r2SCAN+rVV10 run on free-standing ZrO2 slab (parent phase: monoclinic P21/c, orientation: (-111), cation layers: 6), unpassivated, 1 Hf on Zr sites per 44 Å² surface cell, dopants in the central layers (remark: not checked against measurements; the k-mesh can miss a band edge) finished: E_vac − E_VBM at the surface with the higher E_vac = 6.85 eV, ionization potential (IP) at the face with the lower vacuum level = 6.82 eV, higher-vacuum-level-side electron affinity = 2.93 eV, electron affinity of the surface with the lower vacuum level = 2.91 eV, theoretical electronic band gap (counting any surface states) = 3.9 eV
RPBE run on Mg diffusion along the Σ17 (410)[001] symmetric tilt grain boundary in fcc Cu (remark: the same calculation in r2SCAN missed its lab check) finished: migration barrier of the Mg_Cu–V_Cu complex in the [001] direction = 1.11 eV, migration barrier of the Mg_Cu–V_Cu complex in the [1-40] direction = 1.53 eV
DFT-HSE06 run on wurtzite AlN (space group P63mc), Sc on Al's site next to interstitial H, charge 0, spin 1/2, about Cs symmetry, nucleus: Sc with 1 H at 2.03 Å and 4 N at 2.05 to 2.11 Å, part of the defect, 2.03 Å from the atom with the most spin (remark: transition-metal guests' couplings missed their lab check; this charge is never the stable one) finished: a_iso(⁴⁵Sc) = -17.0 MHz, (A∥ − a_iso)/2 for the ⁴⁵Sc nucleus = 12.2 MHz
r2SCAN+rVV10 run on a 6-layer stack of MoS2 in AbA CaC BcB CaC AbA BcB stacking, sites lettered from the bottom, anions in capitals finished: out-of-plane distance between the interfacial atomic planes of layers 1 and 2 from the bottom = 3.104 angstrom, out-of-plane distance between the interfacial atomic planes of layers 2 and 3 from the bottom = 3.094 angstrom, out-of-plane distance between the interfacial atomic planes of layers 3 and 4 from the bottom = 3.093 angstrom, out-of-plane distance between the interfacial atomic planes of layers 4 and 5 from the bottom = 3.095 angstrom, out-of-plane distance between the interfacial atomic planes of layers 5 and 6 from the bottom = 3.105 angstrom